Simulation summary

compound & case & method & remark & result \\
\hline
clean Si(001)-(2×1) & reaction H2O(g) → OH* + H* (dissociative adsorption; OH goes to the Si atom and H to the Ge atom) at the two atoms of one dimer (bare Si and bare Ge), surface cell area 2.36 nm² & transition-state theory on rev-vdW-DF2//r2SCAN+rVV10 & r2SCAN+rVV10 missed its lab check on barriers & log10 r (r in s⁻¹ per free site), from the gas phase at 1 Torr and 400 °C 4.1; log10 r (r in s⁻¹ per free site), from the gas phase at 1 Torr and 600 °C 3.7; log10 r (r in s⁻¹ per free site), from the gas phase at 1 Torr and 800 °C 3.5; log10 r (r in s⁻¹ per free site), from the gas phase at 1 Torr and 1000 °C 3.3; log10 of the surface reaction rate constant in s⁻¹, starting from the adsorbed state, at 400 °C 9.5; log10 of the surface reaction rate constant in s⁻¹, starting from the adsorbed state, at 600 °C 10.2 \\
mono-F-terminated Si(100)-(2×1) (one F bonded to each dimer atom) & etch step (*Si)2(*SiF)SiF + HF(g) → (*Si)(*SiF)SiF2 + *SiH (HF breaking the Si-Si back bond), surface unit cell of 1.18 nm² & transition-state theory on rev-vdW-DF2//r2SCAN+rVV10 & r2SCAN+rVV10 missed its lab check on barriers & log10 r (r in s⁻¹ per free site) from the gas phase at 1 Torr, 25 °C -15.5; log10 r (r in s⁻¹ per free site) from the gas phase at 1 Torr, 250 °C -7.6; log10 r (r in s⁻¹ per free site) from the gas phase at 1 Torr, 600 °C -3.3; log10 of the surface reaction rate constant in s⁻¹ at 25 °C, from the adsorbed state -11.2; log10 of the surface reaction rate constant in s⁻¹ at 250 °C, from the adsorbed state -1.2; log10 of the surface reaction rate constant in s⁻¹ at 600 °C, from the adsorbed state 4.2 \\